DFT results

crystal  case  theory  remark  result
Si dangling bond with three C neighbors and an added F atom near the polar 4H-SiC/SiO2 interface in model 3  interface 1 (SiO2 on the silicon face, (0001), of 4H-SiC), 0.7 Å into the 4H-SiC  HSE06 hybrid DFT  one site in one model; the site was built around H, so may be tight; a lower structure may be missing; not checked against measurements  dissociation energy for release of a free F atom, defect charge q = 0 in both initial and final states 6.47 eV; E_bind relative to an isolated F atom (Fermi energy at the 4H-SiC VBM, positive for exothermic binding) 4.93 eV; energy released on binding a free F atom with the Fermi level in the middle of the 4H-SiC band gap 6.47 eV; binding energy with respect to free atomic fluorine for a Fermi level at the 4H-SiC conduction-band edge (positive means favourable) 6.17 eV
V_O + F near the interface of a-HfO2 on a-In2O3  a-In2O3 side of interface 1, d = 6.5 Å  HSE06 hybrid DFT  one site in one model; a lower structure may be missing; not checked against measurements  energy required to remove the F atom to a free atom, with the Fermi level at the VBM of amorphous In2O3 3.14 eV; F binding energy with E_F at midgap of a-In2O3 (free-atom reference, positive = bound) 4.16 eV; detachment energy of fluorine as a free atom when the Fermi level lies at the conduction band edge of amorphous In2O3 5.18 eV
V_O + F near the interface of a-Al2O3 on a-InGaZnO4  a-InGaZnO4 side of interface 1, d = 0.2 Å  r2SCAN meta-GGA  one site in one model; a lower structure may be missing; not checked against measurements  energy required to remove the F atom to a free atom, with the Fermi level at the VBM of amorphous InGaZnO4 3.85 eV; F binding energy with E_F at midgap of a-InGaZnO4 (free-atom reference, positive = bound) 4.60 eV; detachment energy of fluorine as a free atom when the Fermi level lies at the conduction band edge of amorphous InGaZnO4 5.36 eV
F-terminated Ge dangling bond (Ge2O≡Ge-F) near the GeO2/Ge(001) interface  at a depth of 0.8 Å in the Ge from interface 1  HISS  one site in one model; the site was built around H, so may be tight; a lower structure may be missing; not checked against measurements  dissociation energy for release of a free F atom, defect charge q = 0 in both initial and final states 4.65 eV; F binding energy with respect to the isolated atom, Fermi energy at the valence-band edge of Ge (positive if binding is favourable) 4.58 eV; E_bind (isolated F atom reference, E_F = E_V + E_g/2 of Ge, > 0 if bound) 4.65 eV; E_bind (isolated F atom reference, E_F = E_CBM(Ge), > 0 if bound) 4.24 eV
Ga dangling bond (backed by three N) with added F near the interface of Al2O3 on Al0.25Ga0.75N(0001)  Ga-face Al0.25Ga0.75N(0001)/Al2O3, interface no. 1, 0.8 Å on the Al0.25Ga0.75N side  HISS  one site in one model; the site was built around H, so may be tight; a lower structure may be missing; the passivant also bonds to other atoms; not checked against measurements  dissociation energy for release of a free F atom, defect charge q = 0 in both initial and final states 5.68 eV; E_b vs. free F atom (E_F = E_V of Al0.25Ga0.75N, positive when bound) 2.20 eV; energy gain on capture of a neutral F atom from vacuum (Fermi level at the centre of the Al0.25Ga0.75N gap, positive if exothermic) 4.49 eV; F binding energy E_b (free-atom reference, positive if bound, E_F at the Al0.25Ga0.75N CBM) 5.07 eV
an O vacancy with added F near the interface of amorphous SiO2 on amorphous InGaZnO4  1.2 Å into the amorphous InGaZnO4 from interface 2  HSE06 hybrid DFT  one site in one model; not checked against measurements  dissociation energy for release of a free F atom, defect charge q = +1 in both initial and final states 5.57 eV; detachment energy of fluorine as a free atom when the Fermi level lies at the conduction band edge of amorphous InGaZnO4 4.73 eV
Si dangling bond (backed by three O) with added F near the interface of SiO2 on Si(001) (model 3)  a-SiO2 side of interface 2, d = 3.6 Å  HISS  one site in one model; the site was built around H, so may be tight; a lower structure may be missing; not checked against measurements  dissociation energy for release of a free F atom, defect charge q = 0 in both initial and final states 7.09 eV; F binding energy with respect to the isolated atom, Fermi energy at the valence-band edge of Si (positive if binding is favourable) 6.82 eV; E_bind (isolated F atom reference, E_F = E_V + E_g/2 of Si, > 0 if bound) 7.09 eV; E_bind (isolated F atom reference, E_F = E_CBM(Si), > 0 if bound) 7.09 eV
V_O + F near the interface of a-Al2O3 on a-In3GaZn2O8  a-Al2O3 side of interface 2, d = 0.4 Å  r2SCAN meta-GGA  one site in one model; includes a wider rearrangement of the stack; not checked against measurements  dissociation energy for release of a free F atom, defect charge q = +1 in both initial and final states 6.56 eV
V_O + F near the interface of a-HfO2 on a-In3GaZn2O8  a-HfO2 side of interface 1, d = 0.8 Å  r2SCAN meta-GGA  one site in one model; the defect moves or rebonds away from this site; a lower structure may be missing; not checked against measurements  energy required to remove the F atom to a free atom, with the Fermi level at the VBM of amorphous In3GaZn2O8 3.39 eV; F binding energy with E_F at midgap of a-In3GaZn2O8 (free-atom reference, positive = bound) 3.98 eV; detachment energy of fluorine as a free atom when the Fermi level lies at the conduction band edge of amorphous In3GaZn2O8 4.57 eV
an As dangling bond (backed by two Ga and one In) with added F near the interface of Al2O3 on In0.5Ga0.5As(110)  1.0 Å into the In0.5Ga0.5As from interface 2, the lower (110) face of In0.5Ga0.5As against Al2O3  HISS  one site in one model; the site was built around H, so may be tight; a lower structure may be missing; the passivant also bonds to other atoms; not checked against measurements  dissociation energy for release of a free F atom, defect charge q = 0 in both initial and final states 3.54 eV; E_b vs. free F atom (E_F = E_V of In0.5Ga0.5As, positive when bound) 3.54 eV; energy gain on capture of a neutral F atom from vacuum (Fermi level at the centre of the In0.5Ga0.5As gap, positive if exothermic) 3.13 eV
an O vacancy with added F near the interface of amorphous HfO2 on amorphous InGa3Zn2O8  6.3 Å into the amorphous InGa3Zn2O8 from interface 1  HISS  one site in one model; includes a wider rearrangement of the stack; not checked against measurements  dissociation energy for release of a free F atom, defect charge q = +1 in both initial and final states 6.87 eV; detachment energy of fluorine as a free atom when the Fermi level lies at the conduction band edge of amorphous InGa3Zn2O8 4.76 eV
an O vacancy with added F near the interface of amorphous HfO2 on amorphous InGaZn4O7  0.9 Å into the amorphous InGaZn4O7 from interface 2  HISS  one site in one model; a nearby site is lower; a lower state of another sort isn't counted; a lower structure may be missing; not checked against measurements  energy required to remove the F atom to a free atom, with the Fermi level at the VBM of amorphous InGaZn4O7 3.90 eV; F binding energy with E_F at midgap of a-InGaZn4O7 (free-atom reference, positive = bound) 5.60 eV
V_O + F near the interface of a-HfO2 on a-InGaZnO4  a-InGaZnO4 side of interface 1, d = 2.4 Å  HSE06 hybrid DFT  one site in one model; includes a wider rearrangement of the stack; a lower structure may be missing; not checked against measurements  energy required to remove the F atom to a free atom, with the Fermi level at the VBM of amorphous InGaZnO4 1.89 eV; F binding energy with E_F at midgap of a-InGaZnO4 (free-atom reference, positive = bound) 3.21 eV; detachment energy of fluorine as a free atom when the Fermi level lies at the conduction band edge of amorphous InGaZnO4 4.52 eV
V_O + F near the interface of a-Al2O3 on a-InGaZn4O7  a-Al2O3 side of interface 1, d = 1.9 Å  r2SCAN meta-GGA  one site in one model; a lower structure may be missing; not checked against measurements  energy required to remove the F atom to a free atom, with the Fermi level at the VBM of amorphous InGaZn4O7 3.78 eV; F binding energy with E_F at midgap of a-InGaZn4O7 (free-atom reference, positive = bound) 4.44 eV; detachment energy of fluorine as a free atom when the Fermi level lies at the conduction band edge of amorphous InGaZn4O7 5.10 eV
a Si dangling bond (backed by two Si and one O) with added F near the interface of Al2O3 on Si(001)  0.6 Å into the Si from interface 2, the lower (001) face of Si against Al2O3  HSE06 hybrid DFT  one site in one model; the site was built around H, so may be tight; a lower structure may be missing; not checked against measurements  dissociation energy for release of a free F atom, defect charge q = 0 in both initial and final states 6.05 eV; F binding energy with respect to the isolated atom, Fermi energy at the valence-band edge of Si (positive if binding is favourable) 5.75 eV; E_bind (isolated F atom reference, E_F = E_V + E_g/2 of Si, > 0 if bound) 5.99 eV; E_bind (isolated F atom reference, E_F = E_CBM(Si), > 0 if bound) 5.43 eV
O vacancy with added F near the interface of orthorhombic Hf0.5Zr0.5O2(100) on amorphous SiO2  orthorhombic Hf0.5Zr0.5O2 side, distance to interface 1 = 0.3 Å  HISS  one site in one model; not checked against measurements  dissociation energy for release of a free F atom, defect charge q = +1 in both initial and final states 7.11 eV; dissociation energy for release of a free F atom, defect charge q = 0 in both initial and final states 4.22 eV; dissociation energy for release of a free F atom, defect charge q = -1 in both initial and final states 3.44 eV; binding energy (positive if bound) relative to a free F atom (Fermi level at the VBM of orthorhombic Hf0.5Zr0.5O2) 1.80 eV; binding energy (positive if bound) relative to a free F atom (Fermi level at mid-gap of orthorhombic Hf0.5Zr0.5O2) 5.02 eV; binding energy (positive if bound) relative to a free F atom (Fermi level at the CBM of orthorhombic Hf0.5Zr0.5O2) 3.06 eV
F-decorated •Ge≡Ge_3 center in the near-interface region of a HfO2/Ge(001) stack  0.6 Å from the bottom HfO2/Ge(001) interface (interface 2), on the Ge side  HISS  one site in one model; the site was built around H, so may be tight; a lower structure may be missing; the passivant also bonds to other atoms; not checked against measurements  dissociation energy for release of a free F atom, defect charge q = 0 in both initial and final states 4.95 eV; F binding energy with respect to the isolated atom, Fermi energy at the valence-band edge of Ge (positive if binding is favourable) 4.95 eV; E_bind (isolated F atom reference, E_F = E_V + E_g/2 of Ge, > 0 if bound) 4.73 eV; E_bind (isolated F atom reference, E_F = E_CBM(Ge), > 0 if bound) 4.27 eV
Ga dangling bond (backed by three N) with added F near the interface of SiO2 on the polar faces of GaN  Ga-face GaN(0001)/SiO2, interface no. 1, 0.6 Å on the GaN side  HSE06 hybrid DFT  one site in one model; the site was built around H, so may be tight; a lower structure may be missing; not checked against measurements  dissociation energy for release of a free F atom, defect charge q = 0 in both initial and final states 5.29 eV; E_b vs. free F atom (E_F = E_V of GaN, positive when bound) 2.36 eV; energy gain on capture of a neutral F atom from vacuum (Fermi level at the centre of the GaN gap, positive if exothermic) 3.96 eV; F binding energy E_b (free-atom reference, positive if bound, E_F at the GaN CBM) 5.29 eV
Si dangling bond (backed by two Si and one Ge) with added F near the interface of SiO2 on Si0.75Ge0.25(110) strained to Si  at a depth of 0.9 Å in the Si0.75Ge0.25 from interface 2  HSE06 hybrid DFT  one site in one model; the site was built around H, so may be tight; a lower structure may be missing; not checked against measurements  dissociation energy for release of a free F atom, defect charge q = 0 in both initial and final states 5.30 eV; E_b vs. free F atom (E_F = E_V of Si0.75Ge0.25, positive when bound) 5.30 eV; energy gain on capture of a neutral F atom from vacuum (Fermi level at the centre of the Si0.75Ge0.25 gap, positive if exothermic) 5.30 eV; F binding energy E_b (free-atom reference, positive if bound, E_F at the Si0.75Ge0.25 CBM) 5.30 eV
V_O + F near the interface of a-HfO2 on a-SiO2  a-HfO2 side of interface 1, d = 0.3 Å  HISS  one site in one model; not checked against measurements  dissociation energy for release of a free F atom, defect charge q = 0 in both initial and final states 4.47 eV; detachment energy of fluorine as a free atom when the Fermi level lies at the conduction band edge of amorphous HfO2 7.79 eV
an O vacancy with added F near the interface of amorphous Al2O3 on bixbyite In2O3(001)  1.2 Å into the amorphous Al2O3 from interface 1  r2SCAN meta-GGA  one site in one model; a lower structure may be missing; not checked against measurements  binding energy E_B of F (free-atom reference, ε_F = E_VBM of cubic bixbyite In2O3, positive for exothermic binding) 4.11 eV; fluorine binding energy referenced to the isolated atom (Fermi energy at the center of the bixbyite In2O3 bandgap, positive if favorable) 4.94 eV; binding energy relative to an isolated F atom with the Fermi level at the conduction band minimum of bixbyite In2O3 (positive = bound) 5.77 eV
Se vacancy with added F near the interface of amorphous HfO2 on monolayer WSe2  interface 1, 1.6 Å deep in the monolayer WSe2  HSE06+D3(BJ)  one site in one model; not checked against measurements  dissociation energy for release of a free F atom, defect charge q = 0 in both initial and final states 4.12 eV; binding energy (positive if bound) relative to a free F atom (Fermi level at the VBM of monolayer WSe2) 4.91 eV
Si dangling bond (backed by two Si and one O) with added F near the interface of HfO2/nitrided SiO2 on Si(001)  0.4 Å from the bottom SiO2/Si(001) interface (interface 4), on the Si side  HSE06 hybrid DFT  one site in one model; the site was built around H, so may be tight; a lower structure may be missing; not checked against measurements  dissociation energy for release of a free F atom, defect charge q = 0 in both initial and final states 6.19 eV; F binding energy with respect to the isolated atom, Fermi energy at the valence-band edge of Si (positive if binding is favourable) 5.95 eV; E_bind (isolated F atom reference, E_F = E_V + E_g/2 of Si, > 0 if bound) 6.19 eV; E_bind (isolated F atom reference, E_F = E_CBM(Si), > 0 if bound) 6.15 eV
O vacancy complexed with added fluorine near the interface of a HfO2 film with its Si(001) substrate  0.3 Å into the amorphous HfO2 from interface 1, the upper (001) face of Si against HfO2  HISS  one site in one model; the defect moves or rebonds away from this site; a nearby site is lower; not checked against measurements  dissociation energy for release of a free F atom, defect charge q = 0 in both initial and final states 4.16 eV; F binding energy with respect to the isolated atom, Fermi energy at the valence-band edge of Si (positive if binding is favourable) 5.99 eV; E_bind (isolated F atom reference, E_F = E_V + E_g/2 of Si, > 0 if bound) 5.29 eV; E_bind (isolated F atom reference, E_F = E_CBM(Si), > 0 if bound) 4.58 eV
Si dangling bond (backed by two N and one O) with added F near the interface of Si4O5N2 on Si(001)  a-Si4O5N2 side of interface 1, d = 1.9 Å  HISS  one site in one model; the site was built around H, so may be tight; a lower structure may be missing; not checked against measurements  dissociation energy for release of a free F atom, defect charge q = 0 in both initial and final states 6.84 eV; F binding energy with respect to the isolated atom, Fermi energy at the valence-band edge of Si (positive if binding is favourable) 5.55 eV; E_bind (isolated F atom reference, E_F = E_V + E_g/2 of Si, > 0 if bound) 6.26 eV; E_bind (isolated F atom reference, E_F = E_CBM(Si), > 0 if bound) 6.84 eV
an O vacancy with added F near the interface of amorphous Al2O3 on amorphous SiO2  0.6 Å into the amorphous Al2O3 from interface 1  r2SCAN meta-GGA  one site in one model; not checked against measurements  dissociation energy for release of a free F atom, defect charge q = 0 in both initial and final states 4.27 eV